Simulation summary

Zr2Cu2GeSiSb2 (P-4m2, tetragonal) by BEEF-vdW => electronic density of states near the Fermi level (within about 0.4 eV) 0.260 states/eV per atom
ZrCuGe (P4/nmm, tetragonal) by HSE06 => electronic density of states near the Fermi level (within about 0.4 eV) 0.314 states/eV per atom
Y3Al2S6 (C2/m, monoclinic) by PBEsol => electronic density of states near the Fermi level (within about 0.4 eV) 0.471 states/eV per atom, mixing energy relative to Al5S6 and Y5S6 in the C2/m structure 110.3 meV/atom
Pd20Te7 (R-3, rhombohedral), Al_Pd (site 1 of 4), 1 out of 20 by HSE06 => electronic density of states near the Fermi level (within about 0.4 eV) 0.310 states/eV per atom
CaNi3 (R-3m, rhombohedral) by r2SCAN => electronic density of states near the Fermi level (within about 0.4 eV) 0.865 states/eV per atom, spin polarization ratio near the Fermi energy -46.49 %, maximum local spin moment 0.431 Bohr magnetons
MgLaCoAl2 (P4/mmm) by BEEF-vdW (remark: doubtful: the average over energy may be far from the value at the Fermi level itself, and can even change the other way) => electronic density of states near the Fermi level (within about 0.4 eV) 0.451 states/eV per atom
Ni4Au2Sn7 (C2/m, monoclinic) by PBEsol => electronic density of states near the Fermi level (within about 0.4 eV) 0.380 states/eV per atom
Ba6IrO2 (C2/m), La substituting for Ba (next to 3 O), 1 in 18 by PBEsol => electronic density of states near the Fermi level (within about 0.4 eV) 0.697 states/eV per atom
hcp Ag (P63/mmc, hexagonal) by rev-vdW-DF2 => electronic density of states near the Fermi level (within about 0.4 eV) 0.277 states/eV per atom
La4AlSbSeS (P-1, triclinic) by PBEsol => electronic density of states near the Fermi level (within about 0.4 eV) 0.613 states/eV per atom, mixing energy relative to La4AlSbSe2 and La4AlSbS2 in the P2/m structure 4.751 meV/atom
RuAl6Si2 (P31m, trigonal), neutral V_Si, 27-site supercell by LDA => electronic density of states near the Fermi level (within about 0.4 eV) 0.376 states/eV per atom
L10 AuCu by HSE06 => electronic density of states near the Fermi level (within about 0.4 eV) 0.197 states/eV per atom